First-principles data

compound & symmetry & case & method & remark & result \\
\hline
BaIn$_2$Ir$_4$Sn$_4$ & I$\bar{4}$2m & - & DFT-LDA & - & calculated energy gap between occupied and unoccupied states 0.167 eV \\
ordered In$_{0.8}$Ga$_{0.2}$P$_{0.8}$As$_{0.2}$ & I$\bar{4}$m2 & neutral vacant In site (VIn) (next to 4 P), 30-atom supercell & HSE06 hybrid DFT & doubtful: the moment doesn't fit the electron count, so bands are partly filled on this k-mesh & calculated energy gap between occupied and unoccupied states 0.000 eV; total magnetic moment per cell 2.25 μ_B; largest atomic spin magnetic moment 0.443 μ_B \\
B$_4$P$_3$As & P3m1 & neutral P on the B site (PB) (site 1 of 4), 32-atom supercell & vdW-DF-cx & - & calculated energy gap between occupied and unoccupied states 0.000 eV \\
stannite Cu$_2$CdSnSe$_4$ & - & - & HSE06 hybrid DFT & - & calculated energy gap between occupied and unoccupied states 0.695 eV \\
Bi$_2$O$_2$Se & I4/mmm & Bi-site Ru (RuBi), 10% Ru doping & DFT (PBEsol) & - & calculated energy gap between occupied and unoccupied states 0.000 eV \\
Hf$_2$SnSSe$_5$ & P3m1 & Sn-site Al (AlSn), on 1 of 4 sublattice sites & HSE06+D3(BJ) & - & calculated energy gap between occupied and unoccupied states 0.000 eV; largest atomic spin magnetic moment 0.128 μ_B \\
RbSO2H & C2/m & Ba_Rb center (5-fold site), site fraction 1/8 & vdW-DF-cx & - & calculated energy gap between occupied and unoccupied states 0.458 eV \\
InGa2AlSe4 & P3m1 & neutral Al-on-Se antisite (site 3 of 8), 48-atom cell & B3PW91 & - & calculated energy gap between occupied and unoccupied states 0.000 eV \\
ZrPdSi & Pnma & Zr-site Sc (ScZr), on 1 of 8 sublattice sites & HSE06 hybrid DFT & - & calculated energy gap between occupied and unoccupied states 0.000 eV \\
InGa$_2$N$_3$ & Pmn2$_1$ & In-site Cd (CdIn), on 1 of 4 sublattice sites & HSE06 hybrid DFT & - & calculated energy gap between occupied and unoccupied states 0.000 eV \\
ZnIn$_2$S$_2$Se$_2$ & P1 & Se-site P (PSe) (site 2 of 2), on 1 of 10 sublattice sites & DFT-LDA & - & calculated energy gap between occupied and unoccupied states 0.319 eV \\
TlSe-type InTe & - & - & r2SCAN meta-GGA & - & calculated energy gap between occupied and unoccupied states 0.164 eV \\
TaNb5AsP5 & P1 & neutral P interstitial, 48-atom cell & r2SCAN meta-GGA & - & calculated energy gap between occupied and unoccupied states 0.000 eV \\
ordered Cd$_{0.5}$Hg$_{0.5}$S$_{0.25}$Te$_{0.75}$ & R3m & - & HSE06 hybrid DFT & - & calculated energy gap between occupied and unoccupied states 0.132 eV \\
Ba$_8$AgAs$_5$ & I$\bar{4}$ & As-site Ge (GeAs) (site 1 of 2), 5% Ge doping & HSE06 hybrid DFT & - & calculated energy gap between occupied and unoccupied states 0.764 eV; total magnetic moment per cell 1 μ_B \\
InCl$_3$ & - & In-site Ti (TiIn) in a sheet, on 1 of 8 sublattice sites & HSE06 hybrid DFT & - & calculated energy gap between occupied and unoccupied states 2.810 eV; total magnetic moment per cell 1 μ_B; largest atomic spin magnetic moment 0.887 μ_B \\